Calculated properties

crystal	case	theory	remark	bond length Cl-Ti [Å]	bond length Cl-Hf (to the surface) [Å]	height above the adsorbate-free surface's top heavy atom [Å]
HfO₂ (amorphous, 6.7 surface OH per nm²)	Cl atom (bonded to Ti, and to Hf of the surface) of intact adsorbed TiCl4, coverage = 0.84/nm2	r2SCAN+rVV10	one small patch, and a learned potential made the glass; a bond of the surface opens	2.49	2.65	-0.7